Calculations on the reaction Ru(CH2CHCHCH2)(PhEt)* → Ru(CH2CHCHCH)(PhEt)* + H* on Ru(10-15) precovered with 11.8 H per nm² (1.69 nm² cell, PhEt: ethylbenzene) with harmonic transition-state theory on r2SCAN+rVV10//rev-vdW-DF2 (remark: the same calculation in rev-vdW-DF2 missed its lab check on clean surfaces' barriers; the barrier may be too low, as DFT didn't follow the whole path; may be too fast, as any rise to the separated fragments isn't counted) yield a common logarithm of the reaction probability per surface collision from the gas phase at 300 °C, layer blocking not included of 0.0.